Ti-Au-In compound Ti5AuIn4 [P4/mmm, #123]
functional: optB88-vdW
D(E) averaged from about 0.4 eV below to about 0.4 eV above EF: 0.933 states/eV per atom

AlGa2P2As [Fmmm, #69]
functional: LDA
D(E) averaged from about 0.4 eV below to about 0.4 eV above EF: 0.441 states/eV per atom